First-principles data

Crystal & Symmetry & Case & Method & Remark & Result \\
\hline
amorphous InGaZnO$_4$ with a surface OH density of 6.9 nm⁻² & - & surface O atom (bonded to H and Ga, and to Ga of the adsorbate; donating an H bond to O; 0.2 Å below the adsorbate-free surface's top heavy atom) beside intact adsorbed GaCl3, coverage = 0.86/nm2 & r2SCAN on r2SCAN+rVV10 geometries & one small patch, and a learned potential made the glass; the surface is metastable, as it has a lower form; at best metastable, as a reacted form is lower & Bader charge of O (ground state) -1.33 e; Bader charge of O (with the core hole, counting its charge) -1.02 e \\
bare Ge(100), with buckled dimers (p(2×2)) & - & C atom (in C9H24HfN3; bonded to 3 H and C; C-C 1.52 Å) of the adsorbed product of the step Hf(NEtMe)4 → Hf(NEtMe)3* + NEtMe*, coverage 0.78 per nm² & r2SCAN ΔSCF on r2SCAN+rVV10 geometries & its lab check passed, but had no case like this; the product may have lower forms & core-level C 1s binding energy (from the vacuum level of the adsorbate-free surface, calibrated to one measured line) 290.48 eV \\
(101)-oriented α-cristobalite SiO$_2$ with 4.9 single surface silanol groups per square nanometer & - & etch step (*O)SiF3 + CF2(g) → SiF3-CF2-*O (CF2 inserting into the Si-O back bond; once the site has reacted with 2 HF), cell area 1.63 nm² & HSE06-D3(BJ)//r2SCAN+rVV10 & not checked against measurements & adsorption energy before reaction (negative if bound) -0.34 eV; reaction energy (from the separated reactants to the product) -0.83 eV; reaction energy (from the separated reactants to the product, at the best site found) -1.00 eV \\
monoclinic hafnia & P2$_1$/c, No. 14 & Si substituting for Hf (SiHf), most favourable atomic arrangement for each defect charge & HSE06 & not checked against measurements & lowest principal value of the elastic dipole (positive if it expands the crystal) (charge 0) -17.2 eV; middle principal value of the elastic dipole (positive if it expands the crystal) (charge 0) 3.2 eV; highest principal value of the elastic dipole (positive if it expands the crystal) (charge 0) 6.3 eV \\
Mo (110), bare & - & bis(cyclopentadienyl)dihydridomolybdenum adsorbed on a full inhibitor layer of (dimethylamino)trimethylsilane (bound by SiMe3(NMe2) → SiC5H14N* + ½ H2; 2.0 per nm²), less one molecule per cell,, surface cell area 1.54 nm² & r2SCAN+rVV10 & - & shortest distance from the molecule's H to the surface's Mo 1.96 Å; shortest distance from the molecule's Mo to the surface's Mo 2.64 Å; height of the precursor's Mo above the undisturbed layer's top heavy atom -2.6 Å; net Bader charge of the adsorbed molecule -1.10 e \\
the reaction NH3* → NH2* + H* on Ru(10-11) & - & - & harmonic transition-state theory on rev-vdW-DF2 & this method missed its lab check on barriers & log10 of the forward rate constant in s⁻¹ (200 °C) 4.3; log10 of the forward rate constant in s⁻¹ (300 °C) 5.6; log10 of the forward rate constant in s⁻¹ (400 °C) 6.5; log10 of the backward rate constant in s⁻¹ (300 °C, per site at unit coverages) 1.7; log10 of the reaction probability per collision from the gas (300 °C) -0.1 \\
tungsten on the indium site near the interface of a-HfO$_2$ on a-In$_3$GaZn$_2$O$_8$ & - & 1.3 Å from interface 1 on the amorphous In$_3$GaZn$_2$O$_8$ side & r2SCAN & one site in one model; shallow levels aren't counted; includes a wider rearrangement of the stack & stable charge across the gap of amorphous In3GaZn2O8 3 e \\
silicon-I & - & Zn-N pair (ZnSi–NSi), charge 0, spin 1/2, about Cs symmetry, nucleus: Si with 4 Si at 2.36 to 2.37 Å, 3.85 Å from the atom with the most spin, mean of 2 alike & r2SCAN on HSE06 geometries & - & net spin on the atom (in its Voronoi cell) 0.018 electrons \\
amorphous multicomponent oxide with In, Ga and Zn cations in a mole ratio of 2:2:1 & - & O atom (bonded to 1 In, 1 Ga and 2 Zn; 3.80 Å from the defect) at interstitial H (charge -1; as a hydroxyl; nearest metals Zn at 2.5 Å, In at 2.7 Å, In at 2.8 Å, Ga at 2.9 Å and Zn at 2.9 Å) & HSE06 on r2SCAN geometries & such values missed their lab check; a learned potential made the glass; it may ionize in a larger cell; metals trap two of the electrons, and in HSE06 such forms are almost never as stable as charge +1; includes a lasting rearrangement of the glass & quadrupole coupling C_Q of ¹⁷O -2.21 MHz \\